C3H3N3S3 (space group P-1) by rVV10 (remark: without LO-TO splitting) => highest zone-center phonon 3230 cm-1
Cs2ZnI4 (cesium tetraiodozincate) (space group P21/m) by PET-MAD-S 1.6+D3(BJ) (machine-learned potential) (remark: without LO-TO splitting) => highest zone-center phonon 191 cm-1
C6H10O3 (space group P32), at 4 GPa by r2SCAN+D3(BJ) (remark: without LO-TO splitting) => highest zone-center phonon 3368 cm-1
Zr4C2SbS (space group P-6m2) by SevenNet-l3i5 (machine-learned potential) (remark: without LO-TO splitting) => highest zone-center phonon 539 cm-1
C28H22O2S4 (space group P21/c), at 1.5 GPa by rVV10 (remark: without LO-TO splitting) => highest zone-center phonon 3171 cm-1
indium gallium aluminum arsenide (InGaAl5As7) (space group R3m) by PET-OMAD-S (machine-learned potential) (remark: without LO-TO splitting) => highest zone-center phonon 370 cm-1
CPb8Si7 (space group R3m) by PET-OMat-S (machine-learned potential) (remark: without LO-TO splitting) => highest zone-center phonon 429 cm-1
titanium aluminum oxide (TiAlO3) (space group R3m) by SevenNet-0+D3(BJ) (machine-learned potential) (remark: without LO-TO splitting) => highest zone-center phonon 803 cm-1
intermetallic Hf3Mn2Ag (space group P4/mmm) by HSE06 (remark: without LO-TO splitting) => highest zone-center phonon 275 cm-1
C2GaOTi4 (space group P-6m2) by GGA-PBEsol (remark: without LO-TO splitting) => highest zone-center phonon 690 cm-1
MgHgCdS3 (space group P3m1), on the lattice of MgHgZnS3 by GGA-PBEsol (remark: without LO-TO splitting) => highest zone-center phonon 390 cm-1
Zn4S3Te (space group Pm) by PET-OMat-S (machine-learned potential) (remark: without LO-TO splitting) => highest zone-center phonon 303 cm-1
intermetallic Ti2IrGa3 (space group R-3m) by PET-OMat-S (machine-learned potential) (remark: without LO-TO splitting) => highest zone-center phonon 346 cm-1
RuSn8 (space group P-62m) by GGA-PBEsol (remark: without LO-TO splitting) => highest zone-center phonon 189 cm-1
silver indium germanide (Ag6InGe) (space group Fmmm) by SevenNet-0 (machine-learned potential) (remark: without LO-TO splitting) => highest zone-center phonon 139 cm-1
SnGe4S5 (space group Immm) by PET-MAD-S 1.6 (machine-learned potential) (remark: without LO-TO splitting) => highest zone-center phonon 232 cm-1